Calculations on an O atom (bonded to 1 In and 2 Ga; to 2 In and 2 Ga without the defect; 3.10 Å from the defect) at an O vacancy (charge 0; the missing O was bonded to 2 In and 1 Ga; nearest metals In at 1.7 Å, In at 1.8 Å, Ga at 2.4 Å, Ga at 3.5 Å and In at 3.7 Å) in a-InGaZnO$_4$ model prepared by cooling at 270 K/ps with LAK on r2SCAN geometries (remark: such values missed their lab check; a learned potential made the glass; includes a lasting rearrangement of the glass) yield a quadrupole coupling C_Q of ¹⁷O of 2.78 MHz. With r2SCAN+rVV10, we obtain for a free-standing (101) film of 4 cation layers cut from anatase (I41/amd) TiO2 (2×1 cell, with 4 HF taken up on each face per 39 Å² cell) (remark: not checked against measurements; some molecules are loosely bound and turn easily; sensitive to the arrangement of H) a mean bond length of F bound to 1 cation (at the face with the higher vacuum level) of 1.80 Å, a mean Bader charge of F bound to 1 cation (at the face with the higher vacuum level) of -0.64 e, a mean bond length of F bound to 2 cations (at the face with the higher vacuum level) of 1.99 Å, a mean Bader charge of F bound to 2 cations (at the face with the higher vacuum level) of -0.71 e, a mean Bader charge of FH bound to no cations (at the face with the higher vacuum level) of -0.05 e and a mean bond length of O bound to 3 cations (at the face with the higher vacuum level) of 1.95 Å. Calculations on an O atom (neighbours Ga at 1.90 Å (which has 4 O), Zn at 1.97 Å (4 O), Zn at 2.00 Å (4 O), Zn at 2.13 Å (5 O)) in amorphous mixed oxide of indium, gallium and zinc in the atomic proportions 2:1:2 (quenched structure 3, no defects, broadening of 1 eV, energy axis shifted so the ZnO peak matches experiment) with r2SCAN with half a core hole (remark: such values missed their lab check; a learned potential made the glass) yield an onset of the O K-edge absorption (where the cross-section reaches 0.25 Mb) of 532.52 eV, a centroid of the O K-edge absorption (over 528 to 548 eV) of 538.87 eV, a peak energy of the O K-edge absorption (1st of 2 peaks) of 535.4 eV and a peak energy of the O K-edge absorption (2nd of 2 peaks) of 537.9 eV. With RPBE, we obtain for 4-atom Ru cluster on the Co(0001) surface (most favorable stacked or standing-up configuration) (remark: its magnetic state differs between methods) a shortest Ru-Ru distance within the cluster of 2.38 Å, a shortest distance to a surface Co atom of 2.38 Å, a net Bader charge on the cluster of -0.21 e, a net Hirshfeld spin moment on the cluster of 2.0 μB and an adhesion energy against the free cluster frozen in this shape (positive if bound) of 7.93 eV.